Experimentally, Al0.5In0.5N (alloy, wurtzite, P63mc) has an optical gap of 2.56 eV (film, sputtered on sapphire, degenerate n-type 10^20-10^21 cm-3, Burstein-Moss shifted). Within GGA-PBEsol, orthorhombic InAlN2 (Pmc21) is found to have a calculated energy band gap of 1.35 eV.